Calculated properties

Within rev-vdW-DF2, the HCOOH* → CHOH* + O* step on ruthenium(0001) carrying 1.3 preadsorbed 1,3-cyclohexadiene (chd) molecules per nm² (1.59 nm² cell, chd: 1,3-cyclohexadiene) (remark: the search may have missed a lower arrangement of the layer) is found to have a TS O···C distance (bond cleavage) of 1.80 Å, a magnitude of the imaginary frequency at the transition state in the rigid-slab approximation of 283 cm-1, a net atomic Bader charges summed over the adsorbate in the transition state of -0.71 e and a ΔZPE‡ (forward) of -0.03 eV.